Simulation summary

non-crystalline InGaZnO4, In atom (with a share of the trapped electrons; neighbours O at 2.07, 2.19, 2.37, 2.37 and 2.46 Å; nearest metal Zn at 2.71 Å; 2.0 Å from the defect) at an O vacancy (charge 0; the missing O was bonded to 1 In and 3 Zn; nearest metals Zn at 1.7 Å, Zn at 1.9 Å, In at 2.0 Å, Zn at 2.5 Å and Ga at 3.5 Å) / DFT (r2SCAN) (remark: such values missed their lab check, which had only other elements; a learned potential made the glass; it may ionize in a larger cell) / ¹¹⁵In NQCC (C_Q): -308 MHz / quadrupolar asymmetry: 0.77